Simulation summary

We ran PBEsol on InCuHf (P63mc) and found that its single-crystal elastic constant C33 is 160.4 GPa, its single-crystal elastic constant C44 is 82.04 GPa, its Poisson's ratio from the Hill-averaged bulk and shear moduli is 0.263, its v_L (polycrystal) is 4.346 km s⁻¹, its polycrystalline shear wave velocity is 2.465 km s⁻¹ and its Debye temperature (elastic) is 310.7 K. We ran r2SCAN on ScAlB2N4 (Pm) (remark: doubtful: the cell and its end members may not have kept one structure) and found that its mixing energy relative to ScAl3N4 and ScB3N4 in the Pm structure is 133.2 meV per atom. When γ′-Co3Ta (ε_biax = +0.8% in the (111) plane) is calculated with r2SCAN, the lowest zone-centre optic mode frequency (negative when imaginary) is 171.9 cm⁻¹. When Pb2Ba2SbSe2Br (I4/mmm) is calculated with PET-OMAD-S (machine-learned potential) (remark: doubtful: the cell and its end members may not have kept one structure), the mixing energy relative to Ba4SbSe2Br and Pb4SbSe2Br in the I4/mmm structure is 10.39 meV per atom.